Calculated properties

single Nb atom on freestanding 1T-TiS₂ monolayer with one S vacancy in the top S layer by HSE06+rVV10 on r²SCAN+rVV10 geometries (remark: not checked against measurements; a trap on the path costs more to leave; assumes that the spin changes freely) => through-sheet diffusion barrier from above, starting at the landing site 0.41 eV, ΔE‡ for upward passage through the sheet, relative to the landing site on the lower face 0.95 eV
one P atom on free-standing monolayer h-BN with a single B vacancy whose 3 rim atoms are replaced by O by RPBE-D3(0) on r²SCAN+rVV10 geometries (remark: r2SCAN+rVV10 missed the one such barrier measured; bonds of the sheet break open; the atom probably desorbs more easily than it passes; assumes that the spin changes freely; partly strain, at r2SCAN+rVV10's lattice constant) => through-sheet diffusion barrier measured from the landing position 2.09 eV
one S atom on free-standing single-layer 1H-WSe₂ with an opposite-face Se divacancy of minimal separation by rev-vdW-DF2 on r²SCAN+rVV10 geometries (remark: r2SCAN+rVV10 missed the one such barrier measured; bonds of the sheet break open; only between two bound sites, not for getting free; assumes that the spin changes freely; leaving the opening costs more; partly strain, at r2SCAN+rVV10's lattice constant) => through-sheet diffusion barrier measured from the landing position 2.30 eV
one F atom on free-standing graphene with a divacancy whose 4 rim atoms are replaced by O by RPBE-D3(0) on r²SCAN+rVV10 geometries (remark: r2SCAN+rVV10 missed the one such barrier measured; the atom probably desorbs more easily than it passes; partly strain, at r2SCAN+rVV10's lattice constant) => through-sheet diffusion barrier measured from the landing position 4.35 eV